Calculations on S migration by the interstitial mechanism in ZrSi2 (space group Cmcm) (at rest S takes a site of Si and pushes that atom out, at the highest saddle for diffusion within the (010) plane, S next to 4 Si and 3 Zr, host Si displaced off the lattice sites) with r2SCAN meta-GGA yield a shortest S-Si distance of 2.28 Å, a shortest S-Zr distance of 2.71 Å and a distance of S from the nearest ideal Si site (a vacated one) of 0.23 Å.
With r2SCAN meta-GGA, we obtain for S in an interstitial position (S_i) in orthorhombic IrSi (space group #62) (most favorable site, S coordination: 1 Si + 3 Ir, host Si off-lattice) a shortest S-Si distance of 2.05 Å, a shortest S-Ir distance of 2.21 Å and a distance of S from the nearest ideal Si site (a vacated one) of 1.24 Å.